Compound; Space group; System; Functional; a-axis length [Å]; b [Å]; Unit cell dimension c [Å]; D_calc [g/cc]; Average nearest-neighbour interatomic distance [Å]; Minimum first-shell distance around Ga [Å]
Tl3GaAlSb5; No. 44; -1.6% biaxial strain in the (010) plane; r2SCAN; 4.491; 4.619; 32.01; 6.595; 2.750; 2.677